Simulation summary

orthorhombic lead zirconate titanate 50/50 (Pmm2), -0.75% (001) biaxial strain by PBEsol => total energy per atom referenced to zero strain 0.822 meV per atom, ⟨σ∥⟩ (tension positive) -1.233 GPa
germanium(II) selenide, freestanding sheet, isotropic in-plane strain of +1.5% by LDA => total energy per atom referenced to zero strain 3.893 meV per atom, mean normal membrane stress (tension positive) 1.032 N/m